Computed values

formula & system & functional & remark & result \\
\hline
4-atom In cluster on the clean buckled-dimer Si(100)-p(2×2) surface & energetically preferred 3D or upright adsorption geometry & r²SCAN+rVV10 & - & shortest In-In distance within the cluster 2.90 Å; shortest distance to a surface Si atom 2.61 Å; net Bader charge on the cluster 0.76 e; net Hirshfeld spin moment on the cluster 0.0 μB; adhesion energy against the free cluster frozen in this shape (positive if bound) 5.79 eV \\
clean InP(110) surface with an adsorbed In_6 cluster & energetically best arrangement flat on the substrate & r²SCAN+rVV10 & the flat form isn't level & shortest In-In distance within the cluster 2.80 Å; shortest distance to a surface P atom 2.56 Å; net Bader charge on the cluster 1.57 e; net Hirshfeld spin moment on the cluster 0.0 μB; adhesion energy against the free cluster frozen in this shape (positive if bound) 7.78 eV \\